First-principles data

aqueous Si–N cleavage of the Si(OH)3-N(SiH3)2 cluster model of SiN_x with water as the reactant and HF as the promoter, 3 further explicit waters, etchant at 1 mol/L, associative path
functional: LC-ωPBE-D3(BJ)/SMD//B3LYP-D4
remark: this method missed its lab check; ωB97M-V's Si-N barriers are far below those from measured etch rates
maximum Gibbs energy rise from the reactants or any minimum to a later transition state at 25 °C: 84.6 kJ mol⁻¹
base-10 logarithm of the per-bond Eyring rate in s⁻¹ at 25 °C and an etchant concentration of 1 mol L⁻¹: -2.0

the aqueous cleavage of the Ge-Si bond of GeH(GeH3)2-SiH3 (a cluster model of SiGe) by F⁻, 3 further explicit waters, etchant at 1 mol/L, an alternative to the lowest path found, direct path with no adduct
functional: ωB97M-V/SMD//B3LYP-D4
remark: this method missed its lab check; rough, as a constrained structure stands in for a saddle; ωB97M-V's barriers for Ge and SiGe are far above those from measured etch rates
maximum Gibbs energy rise from the reactants or any minimum to a later transition state at 25 °C: 182.0 kJ mol⁻¹

HCl-mediated Si–O bond scission in the SiO2 model cluster Si(OH)F2-OSiH3 in water, 3 further explicit waters, etchant at 1 mol/L, its parts already together, an alternative to the lowest path found, associative path
functional: PBE0-D3(BJ)/SMD//B3LYP-D4
remark: this method missed its lab check
maximum Gibbs energy rise from the reactants or any minimum to a later transition state at 25 °C: 90.3 kJ mol⁻¹

aqueous oxidation of the Si-H bond of Si(AsH2)(SiH3)(OH)-H (a cluster model of silicon with arsenic) by peracetic acid, 3 further explicit waters, etchant at 1 mol/L, one-step oxidation
functional: r2SCAN-D4/SMD//B3LYP-D4
remark: this method missed its lab check
maximum Gibbs energy rise from the reactants or any minimum to a later transition state at 25 °C: 61.1 kJ mol⁻¹
base-10 logarithm of the per-bond Eyring rate in s⁻¹ at 25 °C and an etchant concentration of 1 mol L⁻¹: 2.1

Si–N bond cleavage by HF2⁻ at Si(NH2)2-NH in the Si(NH2)2NH(SiH2NH) ring (silicon nitride cluster model) in aqueous solution, 3 further explicit waters, etchant at 1 mol/L, associative path
functional: ωB97M-V/C-PCM//B3LYP-D4
remark: this method missed its lab check; ωB97M-V's Si-N barriers are far below those from measured etch rates
maximum Gibbs energy rise from the reactants or any minimum to a later transition state at 25 °C: 53.3 kJ mol⁻¹
base-10 logarithm of the per-bond Eyring rate in s⁻¹ at 25 °C and an etchant concentration of 1 mol L⁻¹: 3.5

F⁻-induced rupture of the Si–Si bond in the model SiGe cluster Si(GeH3)2(OH)-SiH3 in water, 3 further explicit waters, etchant at 1 mol/L, associative path
functional: r2SCAN-D4/SMD//B3LYP-D4
remark: this method missed its lab check
maximum Gibbs energy rise from the reactants or any minimum to a later transition state at 25 °C: 71.8 kJ mol⁻¹
base-10 logarithm of the per-bond Eyring rate in s⁻¹ at 25 °C and an etchant concentration of 1 mol L⁻¹: 0.2

F⁻-induced Ti–O bond scission in the TiO2 model cluster Ti(OH)2F-OTi(OH)3 in water, 3 further explicit waters, etchant at 1 mol/L, a path on which the metal first binds the new group
functional: PBE0-D3(BJ)/SMD//B3LYP-D4
remark: this method missed its lab check; the metal has fewer neighbors than in many solids, so may react far more easily than its film; the metal may hold too few waters; ωB97M-V's barriers on metals are below measured ones; forms with a further bridge, which can be much lower, were left out
maximum Gibbs energy rise from the reactants or any minimum to a later transition state at 25 °C: 41.9 kJ mol⁻¹
base-10 logarithm of the per-bond Eyring rate in s⁻¹ at 25 °C and an etchant concentration of 1 mol L⁻¹: 5.4

aqueous reaction of water with Si(NH2)2F-NHSiH3 (a model cluster for silicon nitride) that breaks the Si–N bond with the help of H2PO4⁻, 3 further explicit waters, etchant at 1 mol/L, an alternative to the lowest path found, associative path
functional: PBE0-D3(BJ)/SMD//B3LYP-D4
remark: this method missed its lab check; ωB97M-V's Si-N barriers are far below those from measured etch rates
maximum Gibbs energy rise from the reactants or any minimum to a later transition state at 25 °C: 42.0 kJ mol⁻¹

F⁻-induced Ge–Si bond scission in the SiGe model cluster Ge(SiH3)F2-SiH3 in water, 3 further explicit waters, etchant at 1 mol/L, associative path
functional: LC-ωPBE-D3(BJ)/SMD//B3LYP-D4
remark: this method missed its lab check; B3LYP-D4 and ωB97M-V disagree, so the saddle may be misplaced; ωB97M-V's barriers for Ge and SiGe are far above those from measured etch rates
maximum Gibbs energy rise from the reactants or any minimum to a later transition state at 25 °C: 151.4 kJ mol⁻¹
base-10 logarithm of the per-bond Eyring rate in s⁻¹ at 25 °C and an etchant concentration of 1 mol L⁻¹: -13.7

the aqueous cleavage of the Si-N bond of Si(OH)3-N(SiH3)2 (a cluster model of silicon nitride) by HF, 3 further explicit waters, etchant at 1 mol/L, associative path
functional: DLPNO-CCSD(T)/CBS//B3LYP-D4 plus ωB97M-V/SMD solvation
remark: this method missed its lab check; ωB97M-V's Si-N barriers are far below those from measured etch rates
maximum Gibbs energy rise from the reactants or any minimum to a later transition state at 25 °C: 74.9 kJ mol⁻¹
base-10 logarithm of the per-bond Eyring rate in s⁻¹ at 25 °C and an etchant concentration of 1 mol L⁻¹: -0.3

the aqueous cleavage of the Ga-O bond of Ga(OH)2(H2O)-OZn(OH)(H2O)2 (a cluster model of an oxide of In, Ga, Zn or Sn, such as IGZO or ITO) by HF2⁻, 3 further explicit waters, etchant at 1 mol/L, a path on which the metal first binds the new group
functional: r2SCAN-D4/SMD//B3LYP-D4
remark: this method missed its lab check; the metal has fewer neighbors than in many solids, so may react far more easily than its film; the metal may hold too few waters; ωB97M-V's barriers on metals are below measured ones; forms with a further bridge, which can be much lower, were left out
largest free energy barrier at 25 °C measured from the reactants or any preceding on- or off-pathway minimum: 29.8 kJ mol⁻¹
base-10 logarithm of the per-bond Eyring rate in s⁻¹ at 25 °C and an etchant concentration of 1 mol L⁻¹: 7.6

aqueous Si(OH)3-CH2SiH3 + F⁻ reaction (Si-C cleavage, SiC or SiCO cluster model), 3 further explicit waters, etchant at 1 mol/L, associative path
functional: ωB97M-V/SMD//B3LYP-D4
remark: this method missed its lab check
maximum Gibbs energy rise from the reactants or any minimum to a later transition state at 25 °C: 136.3 kJ mol⁻¹
base-10 logarithm of the per-bond Eyring rate in s⁻¹ at 25 °C and an etchant concentration of 1 mol L⁻¹: -11.1
log_10 of the second-order transition-state theory rate constant per bond in M⁻¹ s⁻¹ (25 °C, dilute limit): -11.1

aqueous cleavage of the Si-N bond of SiH2(NH2)-NHSiH3 (a cluster model of hydrogen-rich nitride or polysilazane) by F⁻, 3 further explicit waters, etchant at 1 mol/L, associative path
functional: ωB97M-V/C-PCM//B3LYP-D4
remark: this method missed its lab check; ωB97M-V's Si-N barriers are far below those from measured etch rates
maximum Gibbs energy rise from the reactants or any minimum to a later transition state at 25 °C: 66.2 kJ mol⁻¹
base-10 logarithm of the per-bond Eyring rate in s⁻¹ at 25 °C and an etchant concentration of 1 mol L⁻¹: 1.2

the aqueous cleavage of the Si-N bond of Si(OSiH3)2(OH)-NHSiH3 (a cluster model of silicon oxynitride) by acid hydrolysis with H3O⁺, 3 further explicit waters, etchant at 1 mol/L, associative path
functional: ωB97M-V/C-PCM//B3LYP-D4
remark: this method missed its lab check; ωB97M-V's Si-N barriers are far below those from measured etch rates
maximum Gibbs energy rise from the reactants or any minimum to a later transition state at 25 °C: 43.8 kJ mol⁻¹
base-10 logarithm of the per-bond Eyring rate in s⁻¹ at 25 °C and an etchant concentration of 1 mol L⁻¹: 5.1

aqueous cleavage of the Sb-O bond of Sb(OH)2-OSb(OH)2 (a cluster model of the native oxide of a III-V compound of Sb) by H3PO4, 3 further explicit waters, etchant at 1 mol/L, associative path
functional: LC-ωPBE-D3(BJ)/SMD//B3LYP-D4
remark: this method missed its lab check
maximum Gibbs energy rise from the reactants or any minimum to a later transition state at 25 °C: 18.9 kJ mol⁻¹
base-10 logarithm of the per-bond Eyring rate in s⁻¹ at 25 °C and an etchant concentration of 1 mol L⁻¹: 9.5

the aqueous cleavage of the Si-O bond of Si(OSiH3)2Cl-OSiH3 (a cluster model of SiO2) by HF2⁻, 3 further explicit waters, etchant at 1 mol/L, associative path
functional: ωB97M-V/C-PCM//B3LYP-D4
remark: this method missed its lab check
maximum Gibbs energy rise from the reactants or any minimum to a later transition state at 25 °C: 58.6 kJ mol⁻¹
base-10 logarithm of the per-bond Eyring rate in s⁻¹ at 25 °C and an etchant concentration of 1 mol L⁻¹: 2.5

wet-etch step in which aqueous OH⁻ breaks the Ga-As bond of the GaAs cluster model Ga(OH)2(H2O)-AsH2, no further explicit waters, etchant at 1 mol/L, hydrolysis
functional: ωB97M-V/C-PCM//B3LYP-D4
remark: this method missed its lab check; the metal has fewer neighbors than in many solids, so may react far more easily than its film; the metal may hold too few waters; with so few waters the separated reactants lie too high, so the etchant seems too reactive; ωB97M-V's barriers on metals are below measured ones
maximum Gibbs energy rise from the reactants or any minimum to a later transition state at 25 °C: 89.3 kJ mol⁻¹
base-10 logarithm of the per-bond Eyring rate in s⁻¹ at 25 °C and an etchant concentration of 1 mol L⁻¹: -2.8

oxidation of the Ge–H bond in the SiGe cluster model GeH(SiH3)(OH)–H by HO2⁻ in water, 3 further explicit waters, etchant at 1 mol/L, an alternative to the lowest path found, one-step oxidation
functional: PBE0-D3(BJ)/SMD//B3LYP-D4
remark: this method missed its lab check; ωB97M-V's barriers for Ge and SiGe are far above those from measured etch rates
maximum Gibbs energy rise from the reactants or any minimum to a later transition state at 25 °C: 107.5 kJ mol⁻¹

the aqueous cleavage of the Si-O bond of Si(OH)3-OB(OH)2 (a cluster model of borosilicate glass) by water (helped by H3PO4), 3 further explicit waters, etchant at 1 mol/L, an alternative to the lowest path found, associative path
functional: ωB97M-V/C-PCM//B3LYP-D4
remark: this method missed its lab check
maximum Gibbs energy rise from the reactants or any minimum to a later transition state at 25 °C: 85.0 kJ mol⁻¹

HF-mediated Si–Ge bond scission in the SiGe model cluster SiH2F-GeH3 in water, 3 further explicit waters, etchant at 1 mol/L, associative path
functional: ωB97M-V/SMD//B3LYP-D4
remark: this method missed its lab check; ωB97M-V's barriers for Ge and SiGe are far above those from measured etch rates
maximum Gibbs energy rise from the reactants or any minimum to a later transition state at 25 °C: 70.0 kJ mol⁻¹
base-10 logarithm of the per-bond Eyring rate in s⁻¹ at 25 °C and an etchant concentration of 1 mol L⁻¹: 0.5
log_10 of the second-order transition-state theory rate constant per bond in M⁻¹ s⁻¹ (25 °C, dilute limit): 0.5

the aqueous cleavage of the B-O bond of B(OH)2-OPO(OH)2 (a cluster model of borophosphosilicate glass) by OH⁻, 3 further explicit waters, etchant at 1 mol/L, associative path
functional: LC-ωPBE-D3(BJ)/SMD//B3LYP-D4
remark: this method missed its lab check
maximum Gibbs energy rise from the reactants or any minimum to a later transition state at 25 °C: 27.3 kJ mol⁻¹
base-10 logarithm of the per-bond Eyring rate in s⁻¹ at 25 °C and an etchant concentration of 1 mol L⁻¹: 8.0

Ga-O cleavage reaction in the wet etch of Ga silicate by aqueous HF2⁻ (model cluster Ga(OH)2(H2O)-OSi(OH)3), 3 further explicit waters, etchant at 1 mol/L, a path on which the metal first binds the new group
functional: r2SCAN-D4/SMD//B3LYP-D4
remark: this method missed its lab check; the metal has fewer neighbors than in many solids, so may react far more easily than its film; the metal may hold too few waters; ωB97M-V's barriers on metals are below measured ones; forms with a further bridge, which can be much lower, were left out
maximum Gibbs energy rise from the reactants or any minimum to a later transition state at 25 °C: 34.7 kJ mol⁻¹
base-10 logarithm of the per-bond Eyring rate in s⁻¹ at 25 °C and an etchant concentration of 1 mol L⁻¹: 6.7

the aqueous cleavage of the Si-C bond of Si(OSiH3)(OH)2-CH3 (a cluster model of a low-k organosilicate) by water, 3 further explicit waters, in pure water, a second alternative to the lowest path found, dissociative path
functional: ωB97M-V/C-PCM//B3LYP-D4
remark: this method missed its lab check; rough, as a constrained structure stands in for a saddle
maximum Gibbs energy rise from the reactants or any minimum to a later transition state at 25 °C: 219.3 kJ mol⁻¹

the aqueous cleavage of the In-As bond of In(OH)2(H2O)-AsH2 (a cluster model of InAs) by water, 3 further explicit waters, in pure water, hydrolysis
functional: DLPNO-CCSD(T)/CBS//B3LYP-D4 plus ωB97M-V/SMD solvation
remark: this method missed its lab check; the metal has fewer neighbors than in many solids, so may react far more easily than its film; the metal may hold too few waters; ωB97M-V's barriers on metals are below measured ones
maximum Gibbs energy rise from the reactants or any minimum to a later transition state at 25 °C: 107.7 kJ mol⁻¹
log10 of the reaction rate per bond in 1/s from the Eyring equation for pure water at 25 °C: -6.1